Computed values

ZnAl2 (space group P-3m1), (01-12) surface | DFT-r2SCAN | surface energy: 0.90 J/m²
MoSi15F64 (space group P-43m), (111) slab | r2SCAN+rVV10 | surface energy: 0.13 J/m²
Sn2InBi3Se8 (space group C2/m), (100) slab | r2SCAN+rVV10 | surface energy: 0.37 J/m²
AlHf3 (space group P63/mmc), (20-21) slab | DFT-r2SCAN | surface energy: 1.98 J/m²